Simulation summary

Formula, Symmetry, Functional, Calculated band gap [eV]
AgPbSBr, #129, mBEEF, 0.0